Relaxed structures from a DFT study of these cases, among others:
- the reaction OH(surface) + HBr(g) → Br(surface) + H2O(g) on AlN(10-10), with one OH on each top Al and one H on each top N, after replacing 1.1 OH per nm² by Br
- the reaction OH(surface) + 1/2 Br2(g) → Br(surface) + 1/2 O2(g) + 1/2 H2(g) on AlN(10-10), with one OH on each top Al and one H on each top N, after replacing 1.1 OH per nm² by Br
- the reaction OH(surface) + HBr(g) → Br(surface) + H2O(g) on AlN(10-10), with one OH on each top Al and one H on each top N, after replacing 2.2 OH per nm² by Br
- the reaction OH(surface) + 1/2 Br2(g) → Br(surface) + 1/2 O2(g) + 1/2 H2(g) on AlN(10-10), with one OH on each top Al and one H on each top N, after replacing 2.2 OH per nm² by Br
- the reaction OH(surface) + HBr(g) → Br(surface) + H2O(g) on AlN(10-10), with one OH on each top Al and one H on each top N, after replacing 4.3 OH per nm² by Br
- the reaction OH(surface) + 1/2 Br2(g) → Br(surface) + 1/2 O2(g) + 1/2 H2(g) on AlN(10-10), with one OH on each top Al and one H on each top N, after replacing 4.3 OH per nm² by Br
- the removal of one surface atom as AlBr3(g) on AlN(10-10), with one OH on each top Al and one H on each top N, after replacing 4.3 OH per nm² by Br
- the reaction OH(surface) + HBr(g) → Br(surface) + H2O(g) on AlN(10-10), with one OH on each top Al and one H on each top N, after replacing 6.5 OH per nm² by Br

They can include metastable forms and reference structures, such as a clean host or a free molecule. Learned potentials proposed many of the starting structures, and made any amorphous part.

The surface at one coverage (Al48BrH23N48O11), relaxed in r2SCAN+rVV10 with the first 66 atoms held:
131
Lattice="10.556 0 0 -4.6852 8.7729 0 0 0 33" pbc="T T F"
H 3.759 1.331 2
H 6.495 2.793 2.001
H -1.322 4.256 2
H 1.415 5.717 2.001
H 4.154 7.18 2
H -3.665 8.642 2.001
O 1.744 0.235 2.521
O 4.482 1.697 2.521
O 7.219 3.159 2.521
O -0.599 4.622 2.521
O 2.139 6.083 2.521
O 4.877 7.546 2.521
H 8.129 1.276 3.295
H 0.311 2.738 3.295
H 3.049 4.2 3.295
H 5.787 5.662 3.295
H -2.032 7.125 3.295
H 0.706 8.587 3.295
Al 1.777 6.558 4.15
Al 1.382 0.71 4.15
N 8.305 0.917 4.241
Al 4.12 2.172 4.15
N 0.487 2.38 4.241
Al 6.857 3.634 4.15
N 3.225 3.842 4.241
Al -0.961 5.096 4.15
N 5.963 5.304 4.241
N -1.856 6.766 4.241
Al 4.515 8.021 4.15
N 0.882 8.228 4.241
Al 6.636 0.75 5.088
N 3.014 0.944 5.072
Al -1.182 2.212 5.088
N 5.751 2.406 5.072
Al 1.556 3.675 5.088
N 8.489 3.868 5.072
Al 4.293 5.137 5.088
N 0.671 5.33 5.072
Al -3.525 6.599 5.088
N 3.409 6.792 5.072
Al -0.787 8.061 5.088
N -4.409 8.254 5.072
Al 0 -0.001 6.861
N 6.924 0.212 6.869
Al 2.738 1.462 6.861
N -0.894 1.675 6.868
Al 5.475 2.924 6.861
N 1.844 3.137 6.868
Al -2.343 4.386 6.861
N 4.582 4.599 6.869
Al 0.395 5.848 6.861
N -3.237 6.061 6.869
Al 3.133 7.31 6.861
N -0.499 7.523 6.869
Al 5.278 0.001 7.768
N 1.645 0.212 7.762
Al 8.015 1.463 7.768
N 4.383 1.675 7.762
Al 0.197 2.925 7.768
N 7.121 3.137 7.762
Al 2.935 4.387 7.768
N -0.697 4.599 7.762
Al 5.673 5.849 7.768
N 2.041 6.061 7.762
Al -2.145 7.311 7.768
N 4.778 7.523 7.762
Al 1.368 0.731 9.551
N 8.293 0.944 9.556
Al 4.105 2.194 9.552
N 0.472 2.404 9.554
Al 6.843 3.657 9.554
N 3.213 3.868 9.56
Al -0.974 5.118 9.553
N 5.95 5.332 9.567
Al 1.763 6.58 9.551
N -1.87 6.791 9.561
Al 4.503 8.041 9.553
N 0.872 8.256 9.553
N 3.014 0.944 10.449
N 0.673 5.329 10.448
Al 6.647 0.733 10.454
Al -1.172 2.195 10.456
N 5.751 2.409 10.456
Al 1.563 3.653 10.455
N 8.487 3.871 10.456
Al 4.302 5.114 10.464
Al -3.51 6.578 10.471
N 3.41 6.789 10.451
Al -0.773 8.044 10.453
N -4.406 8.251 10.454
Al -0.005 0.026 12.23
N 6.925 0.216 12.236
Al 2.724 1.478 12.232
N -0.894 1.675 12.238
Al 5.465 2.939 12.24
N 1.836 3.131 12.236
Al -2.346 4.403 12.242
Al 0.383 5.87 12.229
Al 3.114 7.333 12.227
N -0.488 7.53 12.229
N 4.577 4.597 12.269
N -3.237 6.06 12.28
N 1.662 0.181 13.082
N 4.396 1.648 13.081
N 7.139 3.106 13.081
N -0.678 4.574 13.079
N 2.056 6.036 13.078
N 4.785 7.51 13.07
Al 8.032 1.431 13.159
Al 0.203 2.898 13.17
Al 2.92 4.353 13.176
Al 5.667 5.849 13.157
Al -2.107 7.296 13.191
Al 0.608 8.751 13.163
H 1.46 0.53 14.027
H 4.19 1.979 14.031
H -0.872 4.94 14.022
H 1.85 6.388 14.021
H 4.588 7.857 14.017
H 6.983 3.397 14.052
O 8.216 0.868 14.787
O 0.36 2.297 14.787
O 2.971 3.711 14.787
O -1.724 6.78 14.786
O 0.853 8.204 14.789
H -0.971 7.198 15.222
H 8.928 1.257 15.308
H 1.072 2.69 15.306
H 1.577 8.606 15.284
H 3.552 4.115 15.438
Br 5.847 5.34 15.418

The surface at one coverage (Al48Br2H22N48O10), relaxed in r2SCAN+rVV10 with the first 66 atoms held:
130
Lattice="10.556 0 0 -4.6852 8.7729 0 0 0 33" pbc="T T F"
H 3.759 1.331 2
H 6.495 2.793 2.001
H -1.322 4.256 2
H 1.415 5.717 2.001
H 4.154 7.18 2
H -3.665 8.642 2.001
O 1.744 0.235 2.521
O 4.482 1.697 2.521
O 7.219 3.159 2.521
O -0.599 4.622 2.521
O 2.139 6.083 2.521
O 4.877 7.546 2.521
H 8.129 1.276 3.295
H 0.311 2.738 3.295
H 3.049 4.2 3.295
H 5.787 5.662 3.295
H -2.032 7.125 3.295
H 0.706 8.587 3.295
Al 1.777 6.558 4.15
Al 1.382 0.71 4.15
N 8.305 0.917 4.241
Al 4.12 2.172 4.15
N 0.487 2.38 4.241
Al 6.857 3.634 4.15
N 3.225 3.842 4.241
Al -0.961 5.096 4.15
N 5.963 5.304 4.241
N -1.856 6.766 4.241
Al 4.515 8.021 4.15
N 0.882 8.228 4.241
Al 6.636 0.75 5.088
N 3.014 0.944 5.072
Al -1.182 2.212 5.088
N 5.751 2.406 5.072
Al 1.556 3.675 5.088
N 8.489 3.868 5.072
Al 4.293 5.137 5.088
N 0.671 5.33 5.072
Al -3.525 6.599 5.088
N 3.409 6.792 5.072
Al -0.787 8.061 5.088
N -4.409 8.254 5.072
Al 0 -0.001 6.861
N 6.924 0.212 6.869
Al 2.738 1.462 6.861
N -0.894 1.675 6.868
Al 5.475 2.924 6.861
N 1.844 3.137 6.868
Al -2.343 4.386 6.861
N 4.582 4.599 6.869
Al 0.395 5.848 6.861
N -3.237 6.061 6.869
Al 3.133 7.31 6.861
N -0.499 7.523 6.869
Al 5.278 0.001 7.768
N 1.645 0.212 7.762
Al 8.015 1.463 7.768
N 4.383 1.675 7.762
Al 0.197 2.925 7.768
N 7.121 3.137 7.762
Al 2.935 4.387 7.768
N -0.697 4.599 7.762
Al 5.673 5.849 7.768
N 2.041 6.061 7.762
Al -2.145 7.311 7.768
N 4.778 7.523 7.762
Al 1.367 0.732 9.552
N 8.289 0.941 9.557
Al 4.107 2.194 9.555
N 0.478 2.408 9.554
Al 6.844 3.655 9.553
N 3.212 3.869 9.563
Al -0.975 5.118 9.552
N 5.946 5.327 9.557
Al 1.764 6.58 9.555
N -1.865 6.794 9.554
Al 4.502 8.042 9.552
N 0.87 8.255 9.563
Al -1.172 2.194 10.45
N -2.065 3.867 10.445
Al -3.514 6.58 10.45
N -4.408 8.254 10.445
Al 6.649 0.731 10.466
N 3.014 0.944 10.455
N 5.752 2.405 10.455
Al 1.565 3.655 10.46
Al 4.306 5.117 10.466
N 0.671 5.33 10.455
N 3.41 6.792 10.455
Al -0.778 8.041 10.46
Al 10.541 0.017 12.23
Al 2.72 1.48 12.235
N -0.89 1.675 12.219
Al 5.477 2.947 12.238
Al 8.199 4.403 12.23
Al 0.377 5.866 12.235
N -3.233 6.061 12.219
Al 3.135 7.333 12.238
N 6.922 0.209 12.266
N 1.841 3.139 12.257
N 4.579 4.596 12.266
N -0.501 7.525 12.257
N 1.659 0.186 13.08
N 4.394 1.657 13.072
N 7.142 3.103 13.08
N -0.684 4.572 13.08
N 2.051 6.043 13.072
N 4.799 7.49 13.08
Al 8.046 1.442 13.187
Al 0.189 2.893 13.167
Al 2.937 4.379 13.151
Al 5.703 5.828 13.187
Al -2.153 7.279 13.167
Al 0.594 8.766 13.151
H 1.447 0.524 14.026
H 4.241 1.955 14.042
H 6.941 3.476 14.019
H -0.895 4.91 14.027
H 1.898 6.341 14.042
H 4.598 7.863 14.019
O 8.396 0.874 14.768
O 0.303 2.266 14.777
O 6.053 5.261 14.768
O -2.039 6.652 14.777
H 9.153 1.292 15.199
H 6.81 5.678 15.199
H 0.899 2.679 15.409
Br 3.122 3.888 15.41
H -1.444 7.066 15.41
Br 0.779 8.275 15.41

The surface at one coverage (Al48Br4H20N48O8), relaxed in r2SCAN+rVV10 with the first 66 atoms held:
128
Lattice="10.556 0 0 -4.6852 8.7729 0 0 0 33" pbc="T T F"
H 3.759 1.331 2
H 6.495 2.793 2.001
H -1.322 4.256 2
H 1.415 5.717 2.001
H 4.154 7.18 2
H -3.665 8.642 2.001
O 1.744 0.235 2.521
O 4.482 1.697 2.521
O 7.219 3.159 2.521
O -0.599 4.622 2.521
O 2.139 6.083 2.521
O 4.877 7.546 2.521
H 8.129 1.276 3.295
H 0.311 2.738 3.295
H 3.049 4.2 3.295
H 5.787 5.662 3.295
H -2.032 7.125 3.295
H 0.706 8.587 3.295
Al 1.777 6.558 4.15
Al 1.382 0.71 4.15
N 8.305 0.917 4.241
Al 4.12 2.172 4.15
N 0.487 2.38 4.241
Al 6.857 3.634 4.15
N 3.225 3.842 4.241
Al -0.961 5.096 4.15
N 5.963 5.304 4.241
N -1.856 6.766 4.241
Al 4.515 8.021 4.15
N 0.882 8.228 4.241
Al 6.636 0.75 5.088
N 3.014 0.944 5.072
Al -1.182 2.212 5.088
N 5.751 2.406 5.072
Al 1.556 3.675 5.088
N 8.489 3.868 5.072
Al 4.293 5.137 5.088
N 0.671 5.33 5.072
Al -3.525 6.599 5.088
N 3.409 6.792 5.072
Al -0.787 8.061 5.088
N -4.409 8.254 5.072
Al 0 -0.001 6.861
N 6.924 0.212 6.869
Al 2.738 1.462 6.861
N -0.894 1.675 6.868
Al 5.475 2.924 6.861
N 1.844 3.137 6.868
Al -2.343 4.386 6.861
N 4.582 4.599 6.869
Al 0.395 5.848 6.861
N -3.237 6.061 6.869
Al 3.133 7.31 6.861
N -0.499 7.523 6.869
Al 5.278 0.001 7.768
N 1.645 0.212 7.762
Al 8.015 1.463 7.768
N 4.383 1.675 7.762
Al 0.197 2.925 7.768
N 7.121 3.137 7.762
Al 2.935 4.387 7.768
N -0.697 4.599 7.762
Al 5.673 5.849 7.768
N 2.041 6.061 7.762
Al -2.145 7.311 7.768
N 4.778 7.523 7.762
Al 1.368 0.733 9.555
N 8.294 0.945 9.56
Al 4.106 2.194 9.551
N 0.475 2.407 9.569
Al 6.845 3.653 9.554
N 3.21 3.867 9.558
Al -0.973 5.117 9.55
N 5.953 5.329 9.557
Al 1.764 6.578 9.553
N -1.869 6.792 9.551
Al 4.501 8.043 9.551
N 0.869 8.252 9.557
N -2.061 3.865 10.45
N 3.413 6.792 10.448
Al 6.646 0.729 10.458
N 3.014 0.95 10.456
Al 9.383 2.19 10.469
N 5.749 2.402 10.45
Al 1.571 3.656 10.468
Al 4.305 5.117 10.453
N 0.671 5.325 10.452
Al -3.512 6.583 10.452
Al -0.782 8.043 10.45
N 6.143 8.257 10.455
Al 10.538 0.009 12.241
N 6.928 0.21 12.242
Al 2.738 1.479 12.243
Al 5.464 2.937 12.234
Al -2.355 4.408 12.226
N 4.579 4.593 12.236
Al 0.381 5.875 12.229
N -3.223 6.068 12.233
Al 3.127 7.329 12.231
N -0.518 7.519 12.229
N 9.656 1.669 12.276
N 1.858 3.142 12.277
N 1.654 0.189 13.062
N 4.406 1.634 13.097
N 7.134 3.116 13.052
N -0.686 4.578 13.079
N 2.049 6.04 13.055
N 4.796 7.479 13.089
Al 7.997 1.452 13.184
Al 0.206 2.913 13.175
Al 2.956 4.405 13.169
Al 5.704 5.812 13.166
Al -2.143 7.302 13.155
Al 0.61 8.724 13.173
H 1.494 0.488 14.032
H 6.95 3.502 13.991
H -0.851 4.875 14.048
H 1.849 6.431 13.99
H 4.26 1.941 14.066
H 4.622 7.787 14.054
O 6.234 5.257 14.694
O 0.959 8.057 14.707
H 0.268 7.843 15.341
Br 8.084 0.924 15.406
Br 0.556 2.402 15.377
Br 3.432 4.12 15.423
H 5.63 5.085 15.419
Br -1.883 6.937 15.431

The surface at one coverage (Al48Br4H20N48O8), relaxed in r2SCAN+rVV10 with the first 66 atoms held:
128
Lattice="10.556 0 0 -4.6852 8.7729 0 0 0 33" pbc="T T F"
H 3.759 1.331 2
H 6.495 2.793 2.001
H -1.322 4.256 2
H 1.415 5.717 2.001
H 4.154 7.18 2
H -3.665 8.642 2.001
O 1.744 0.235 2.521
O 4.482 1.697 2.521
O 7.219 3.159 2.521
O -0.599 4.622 2.521
O 2.139 6.083 2.521
O 4.877 7.546 2.521
H 8.129 1.276 3.295
H 0.311 2.738 3.295
H 3.049 4.2 3.295
H 5.787 5.662 3.295
H -2.032 7.125 3.295
H 0.706 8.587 3.295
Al 1.777 6.558 4.15
Al 1.382 0.71 4.15
N 8.305 0.917 4.241
Al 4.12 2.172 4.15
N 0.487 2.38 4.241
Al 6.857 3.634 4.15
N 3.225 3.842 4.241
Al -0.961 5.096 4.15
N 5.963 5.304 4.241
N -1.856 6.766 4.241
Al 4.515 8.021 4.15
N 0.882 8.228 4.241
Al 6.636 0.75 5.088
N 3.014 0.944 5.072
Al -1.182 2.212 5.088
N 5.751 2.406 5.072
Al 1.556 3.675 5.088
N 8.489 3.868 5.072
Al 4.293 5.137 5.088
N 0.671 5.33 5.072
Al -3.525 6.599 5.088
N 3.409 6.792 5.072
Al -0.787 8.061 5.088
N -4.409 8.254 5.072
Al 0 -0.001 6.861
N 6.924 0.212 6.869
Al 2.738 1.462 6.861
N -0.894 1.675 6.868
Al 5.475 2.924 6.861
N 1.844 3.137 6.868
Al -2.343 4.386 6.861
N 4.582 4.599 6.869
Al 0.395 5.848 6.861
N -3.237 6.061 6.869
Al 3.133 7.31 6.861
N -0.499 7.523 6.869
Al 5.278 0.001 7.768
N 1.645 0.212 7.762
Al 8.015 1.463 7.768
N 4.383 1.675 7.762
Al 0.197 2.925 7.768
N 7.121 3.137 7.762
Al 2.935 4.387 7.768
N -0.697 4.599 7.762
Al 5.673 5.849 7.768
N 2.041 6.061 7.762
Al -2.145 7.311 7.768
N 4.778 7.523 7.762
N 8.297 0.945 9.549
N 0.868 8.252 9.549
Al 1.369 0.731 9.554
Al 4.104 2.194 9.553
N 0.474 2.405 9.561
Al 6.843 3.658 9.553
N 3.209 3.866 9.567
Al -0.974 5.118 9.553
N 5.952 5.332 9.567
Al 1.765 6.577 9.551
N -1.868 6.793 9.561
Al 4.502 8.039 9.551
Al 6.644 0.736 10.436
N 3.414 6.783 10.444
N 3.013 0.947 10.458
Al 9.381 2.193 10.454
N 5.748 2.412 10.451
Al 1.563 3.651 10.468
N -2.068 3.871 10.457
Al 4.306 5.112 10.468
N 0.672 5.325 10.451
Al -3.509 6.581 10.467
Al -0.772 8.045 10.458
N -4.407 8.252 10.453
Al 10.54 0.019 12.23
N 6.928 0.215 12.19
Al 2.738 1.476 12.246
N 9.659 1.673 12.242
Al 5.47 2.926 12.245
Al 8.201 4.404 12.241
Al 0.388 5.874 12.229
Al 3.113 7.336 12.217
N -0.494 7.524 12.239
N 1.833 3.127 12.276
N 4.583 4.59 12.274
N -3.228 6.068 12.273
N 1.65 0.193 13.076
Al 8.01 1.416 13.147
N 4.409 1.626 13.084
N 7.144 3.1 13.078
N -0.683 4.582 13.076
N 2.055 6.038 13.064
N 4.783 7.5 13.065
Al 0.177 2.907 13.167
Al 2.93 4.381 13.182
Al 5.679 5.846 13.178
Al -2.114 7.314 13.178
Al 0.637 8.732 13.178
H 6.979 3.4 14.047
H -0.835 4.897 14.042
H 1.852 6.433 13.998
H 4.575 7.84 14.013
H 1.496 0.476 14.051
H 4.247 1.923 14.054
O 8.09 0.747 14.74
O 1.103 8.189 14.734
H 1.904 8.617 15.079
H 8.664 1.152 15.397
Br 0.112 2.327 15.421
Br 3.104 3.779 15.382
Br 6.038 5.369 15.385
Br -1.589 7.025 15.383

The surface at one coverage (Al48Br6H18N48O6), relaxed in r2SCAN+rVV10 with the first 66 atoms held:
126
Lattice="10.556 0 0 -4.6852 8.7729 0 0 0 33" pbc="T T F"
H 3.759 1.331 2
H 6.495 2.793 2.001
H -1.322 4.256 2
H 1.415 5.717 2.001
H 4.154 7.18 2
H -3.665 8.642 2.001
O 1.744 0.235 2.521
O 4.482 1.697 2.521
O 7.219 3.159 2.521
O -0.599 4.622 2.521
O 2.139 6.083 2.521
O 4.877 7.546 2.521
H 8.129 1.276 3.295
H 0.311 2.738 3.295
H 3.049 4.2 3.295
H 5.787 5.662 3.295
H -2.032 7.125 3.295
H 0.706 8.587 3.295
Al 1.777 6.558 4.15
Al 1.382 0.71 4.15
N 8.305 0.917 4.241
Al 4.12 2.172 4.15
N 0.487 2.38 4.241
Al 6.857 3.634 4.15
N 3.225 3.842 4.241
Al -0.961 5.096 4.15
N 5.963 5.304 4.241
N -1.856 6.766 4.241
Al 4.515 8.021 4.15
N 0.882 8.228 4.241
Al 6.636 0.75 5.088
N 3.014 0.944 5.072
Al -1.182 2.212 5.088
N 5.751 2.406 5.072
Al 1.556 3.675 5.088
N 8.489 3.868 5.072
Al 4.293 5.137 5.088
N 0.671 5.33 5.072
Al -3.525 6.599 5.088
N 3.409 6.792 5.072
Al -0.787 8.061 5.088
N -4.409 8.254 5.072
Al 0 -0.001 6.861
N 6.924 0.212 6.869
Al 2.738 1.462 6.861
N -0.894 1.675 6.868
Al 5.475 2.924 6.861
N 1.844 3.137 6.868
Al -2.343 4.386 6.861
N 4.582 4.599 6.869
Al 0.395 5.848 6.861
N -3.237 6.061 6.869
Al 3.133 7.31 6.861
N -0.499 7.523 6.869
Al 5.278 0.001 7.768
N 1.645 0.212 7.762
Al 8.015 1.463 7.768
N 4.383 1.675 7.762
Al 0.197 2.925 7.768
N 7.121 3.137 7.762
Al 2.935 4.387 7.768
N -0.697 4.599 7.762
Al 5.673 5.849 7.768
N 2.041 6.061 7.762
Al -2.145 7.311 7.768
N 4.778 7.523 7.762
Al 4.104 2.198 9.543
Al -0.976 5.122 9.543
Al 4.499 8.046 9.543
Al 1.371 0.727 9.556
N 8.29 0.949 9.562
N 0.477 2.401 9.563
Al 6.846 3.652 9.556
N 3.21 3.873 9.562
N 5.952 5.326 9.563
Al 1.766 6.576 9.556
N -1.871 6.797 9.562
N 0.872 8.25 9.563
N 3.026 0.95 10.443
N 5.741 2.399 10.443
N -2.054 3.874 10.443
N 0.66 5.324 10.443
N 3.421 6.798 10.443
N 6.136 8.248 10.443
Al 6.644 0.731 10.464
Al -1.17 2.195 10.464
Al 1.563 3.655 10.464
Al 4.305 5.12 10.464
Al 7.039 6.58 10.464
Al -0.775 8.044 10.464
Al 10.531 0.011 12.222
Al 2.743 1.489 12.222
Al 5.45 2.935 12.221
Al -2.338 4.413 12.221
Al 0.37 5.859 12.221
Al 3.138 7.338 12.221
N 6.931 0.214 12.262
N 9.657 1.669 12.262
N 1.851 3.138 12.262
N 4.575 4.593 12.262
N -3.23 6.062 12.262
N -0.504 7.518 12.262
N 1.654 0.197 12.964
N 7.128 3.123 12.963
N 2.048 6.047 12.963
N 4.405 1.633 13.116
N -0.675 4.557 13.117
N 4.801 7.482 13.116
Al 8.003 1.486 13.159
Al 0.224 2.875 13.208
Al 2.922 4.41 13.159
Al 5.699 5.799 13.207
Al -2.157 7.333 13.158
Al 0.619 8.724 13.207
H 1.502 0.482 13.942
H 6.977 3.408 13.941
H 1.896 6.332 13.941
H 4.237 1.949 14.08
H -0.844 4.875 14.079
H 4.632 7.798 14.08
Br 0.657 2.064 15.324
Br 6.126 4.992 15.324
Br 1.051 7.92 15.324
Br 8.045 1.412 15.435
Br 2.959 4.335 15.436
Br -2.114 7.25 15.434
